First-principles data

Compound  Space group  System  Functional  Result
Hf3NTa  Pm-3m  (110) surface plane, HfTaN termination above 2 Hf and, on the other side, 2 Hf termination above HfTaN  r2SCAN  average surface formation energy 2.67 J/m²; mean tensile surface stress τ (in-plane average) 1.7 N/m
SrRuO4  I41/a  -  r2SCAN  hull distance 0.0 meV/atom; cohesive energy per atom 5.05 eV per atom; crystallographic density D_x 4.80 g/cm³
Heusler Ni2SnZr  -  (111) surface plane, half a plane of Sn termination above Ni  r2SCAN  outward relaxation of surface Sn atoms relative to the slab center -0.14 Å
monoclinic zirconium(IV) oxide  -  gallium–titanium complex (GaZr–TiZr)  r2SCAN  E_b (isolated defects minus complex) for (Ga_Zr–Ti_Zr)⁰ from Ga_Zr⁰ + Ti_Zr⁰ 0.20 eV; E_b (isolated defects minus complex) for (Ga_Zr–Ti_Zr)⁻¹ from Ga_Zr⁻¹ + Ti_Zr⁰ 0.12 eV; E_b (isolated defects minus complex) for (Ga_Zr–Ti_Zr)⁻² from Ga_Zr⁻¹ + Ti_Zr⁻¹ -0.10 eV; E_b (isolated defects minus complex) for (Ga_Zr–Ti_Zr)⁻³ from Ga_Zr⁻¹ + Ti_Zr⁻² -0.20 eV